| Crystal | Space group | Functional | Remark | Net magnetic moment [μB/atom] |
|---|---|---|---|---|
| HgS2Ta | P-6m2 | DFT-HSE06 | - | 0.2 |
| K4LiNb3O10 | Cm | DFT-r2SCAN | - | 0.0 |
| AlReSi | C2 | r²SCAN+rVV10 | - | 0.0 |
| As3BiRh6Sb | P-6m2 | DFT-r2SCAN | - | 0.0 |
| KGeSiH | P3m1 | DFT-r2SCAN | - | 0.0 |
| GeNaO5Sb | C2/c | DFT-HSE06 | - | 0.0 |
| CuGe2P3 | Imm2 | HSE06+D3 | - | 0.0 |
| F2O3Pb2Se | Cm | r²SCAN+rVV10 | - | 0.0 |
| Ca2InS2Cl3 | C2/m | DFT-r2SCAN | - | 0.0 |
| AsNaNi | P4/nmm | DFT-PBEsol | - | 0.0 |
| B2S4Sr | R-3 | DFT-r2SCAN | - | 0.0 |
| Y2Zn17 | R-3m | DFT-r2SCAN | - | 0.0 |
| GeLaNNi | P4/nmm | DFT-r2SCAN | the magnetic order is undecided | 0.0 |
| B3 beryllium monosulfide | - | DFT-HSE06 | - | 0.0 |
| ZrTiGa | P63/mmc | DFT-PBEsol | - | 0.0 |
| CCs2F6 | Fm-3m | DFT-HSE06 | - | 0.0 |